Simulation summary

GGA-PBEsol gives YCuP (space group I4_1md) a near-Fermi-level density of states (DOS, window half-width ≈ 0.2 eV) of 0.439 states/eV per atom, an isotropic shear modulus μ (Hill approximation) of 78.84 GPa, an E_VRH of 194.7 GPa, an elastic constant C11 of 210.6 GPa, an elastic constant C12 of 69.76 GPa and an elastic constant C13 of 72.50 GPa.
HSE gives FeCo3Ge (space group Cmcm) a near-Fermi-level density of states (DOS, window half-width ≈ 0.2 eV) of 0.172 states/eV per atom, a spin polarisation in the vicinity of the Fermi level of 32.69 % and a maximum site-projected spin moment of 3.257 Bohr magnetons.
HSE gives VHfTaC3(100) (space group I4mm) (7.8 Å thick layer) a near-Fermi-level density of states (DOS, window half-width ≈ 0.2 eV) of 0.254 states/eV per atom.
HSE12s gives the (101) surface of Ta3B2 (space group P4/mbm) (4.3 Å film) a near-Fermi-level density of states (DOS, window half-width ≈ 0.2 eV) of 0.522 states/eV per atom.
vdW-DF-cx predicts that Y3AgAl3Ge2(10-10) (space group P-62m) (18.1 Å thick layer) has a near-Fermi-level density of states (DOS, window half-width ≈ 0.2 eV) of 0.450 states/eV per atom.
rMS-RPBEl predicts that the (110) surface of RhCo2Ni (space group P4mm) (5.4 Å film) has a near-Fermi-level density of states (DOS, window half-width ≈ 0.2 eV) of 1.031 states/eV per atom, a spin polarisation in the vicinity of the Fermi level of -56.56 % and a maximum site-projected spin moment of 2.068 Bohr magnetons.
HSE gives the (110) surface of Sc2PdAu (space group P4/mmm) (7.0 Å film) a near-Fermi-level density of states (DOS, window half-width ≈ 0.2 eV) of 0.516 states/eV per atom.
HSE predicts that Hf2RuZn (space group P4/mmm) has a near-Fermi-level density of states (DOS, window half-width ≈ 0.2 eV) of 0.176 states/eV per atom.
MS-PBEl gives the (10-11) surface of Pt2Ag3 (space group R-3m) (9.6 Å film) a near-Fermi-level density of states (DOS, window half-width ≈ 0.2 eV) of 0.520 states/eV per atom.
GGA-PBEsol predicts that Ti2Co (space group I4/mmm) has a near-Fermi-level density of states (DOS, window half-width ≈ 0.2 eV) of 0.884 states/eV per atom, a mean carrier speed at the Fermi energy of 2.743 10⁵ m/s, a spin polarisation in the vicinity of the Fermi level of 5.40 % and a maximum site-projected spin moment of 0.289 Bohr magnetons.
HSE gives a (100)-oriented film of BaPd2Sb2 (thickness t ≈ 7 Å) a near-Fermi-level density of states (DOS, window half-width ≈ 0.2 eV) of 0.474 states/eV per atom.
HSE gives BaZn2AlGe(100) (space group I4mm) (6.7 Å thick layer) a near-Fermi-level density of states (DOS, window half-width ≈ 0.2 eV) of 0.319 states/eV per atom.